Formula & Symmetry & System & Theory & Result \\
\hline
FeRuCo6Ni6 & Amm2 & - & PBEsol & net magnetization 1.05 μB per atom \\
K2TeBr4I2 & C2/m & (001) surface, 19.3 Å film & r2SCAN & surface energy per unit area 0.07 J/m2 \\
HfTiNb4Ga6 & C2/m & - & MACE-MPA-0 (machine-learned potential) & vt (polycrystal) 2.534 km/s; elastic Debye temperature θD 331.1 K \\
GeSi2 & P2/m & Sn incorporated on the Si sublattice (Sn_Si) (next to 2 Ge and 2 Si), 1/16 substitution & PET-OMAD-S (machine-learned potential) & substitution energy E_sub 0.54 eV \\